Calculations on a thin (11-20)-oriented layer of KCuTe (about 11 Å thick (on the ordered crystal's own axes)) with r²SCAN yield a CBM depth below vacuum of 2.37 eV.
With HSE06, we obtain for a thin (100)-oriented layer of SrAg2GaSi (about 9 Å thick (on the ordered crystal's own axes)) a theoretical E_g of 0.00 eV.
Calculations on a thin (001)-oriented layer of potassium permanganate (KMnO4) (about 11 Å thick, with S for the outermost O) with HSE06 yield a valence band maximum below the vacuum level of 6.88 eV.
Calculations on Ba2SrFe3O9 in #164 with r²SCAN yield an E_form of -2.22 eV/atom.
Calculations on a neutral Ca vacancy in Ca2IrO4 in #65 (28-atom cell) with LDA yield a density of states within about 0.4 eV of the Fermi energy of 0.530 states/eV per atom.
With PBEsol+D3, we obtain for the (11-20) surface plane of lutetium oxyselenide (Lu2O2Se) in #164 (5.6 Å film) a theoretical E_g of 1.59 eV.
With PBEsol, we obtain for neutral interstitial C in Zr3CN2 in #187 (36-atom cell, from the pure elements) a formation enthalpy of 3.57 eV.
Calculations on a neutral Pr vacancy in Sr2PrSbO6 in P21/c (40-atom cell) with PBEsol+SOC (remark: doubtful) yield a total magnetic moment per cell of 2.85 Bohr magnetons, a largest local magnetic moment (spin contribution) of 1.060 Bohr magnetons and a maximum absolute local orbital moment of 0.650 Bohr magnetons.
With MS2, we obtain for O replacing B in hexagonal tantalum diboride (1 in 16) a density of states within about 0.4 eV of the Fermi energy of 0.266 states/eV per atom.
Calculations on the GaAlSb2 (100) surface in #31 (13.0 Å film) with rev-vdW-DF2 yield a valence band maximum below the vacuum level of 4.91 eV.
With r²SCAN, we obtain for Ag12In3Au in #42 an average bond length from Au to its 12 closest atoms of 2.928 Å.
Calculations on a neutral B antisite on the Ni site in Mg2Ni3B in #166 (24-atom cell, from the pure elements) with MACE-MPA-0 (machine-learned potential) yield a formation enthalpy of 1.00 eV.